Calculated properties

Within one-shot HSE06 on r²SCAN+rVV10 orbitals and geometries, an unsupported (011) nanosheet comprising 6 cationic layers of orthorhombic Pca21-Hf0.5Zr0.5O2 (c-axis polarization, alternating hafnium and zirconium planes, uncovered surfaces) (remark: not checked against measurements; it may have no barrier to the lower form; only metastable; the k-mesh can miss a band edge) is found to have an ionisation energy (polarization's positive face) of 6.44 eV, an ionisation energy (polarization's negative face) of 7.12 eV, an electron affinity (polarization's positive face) of 1.85 eV, an electron affinity (polarization's negative face) of 2.53 eV and a calculated band gap (counting any surface states) of 4.6 eV.

a freestanding (001)-oriented monoclinic HfO2 (P21/c) thin film with a thickness of 6 cation layers (surface peroxide formed by adding 2 O to each face of the 26 Å² cell) was studied in HSE06 on r²SCAN+rVV10 geometries (remark: this method missed its lab check; the k-mesh can miss a band edge), where its ionisation energy (from the bulk band edge, mean of both faces) equals 9.71 eV.

an unsupported (100) nanosheet comprising 16 cationic layers of t-ZrO2 (P42/nmc) (indexed with a = 3.6 Å, b = 3.6 Å, c = 5.2 Å, no adsorbates) was studied in r²SCAN+rVV10 (remark: not checked against measurements; the k-mesh can miss a band edge), where its ionisation energy (mean of both faces) equals 5.88 eV, its electron affinity (mean of both faces) equals 1.92 eV and its calculated band gap (counting any surface states) equals 4.0 eV.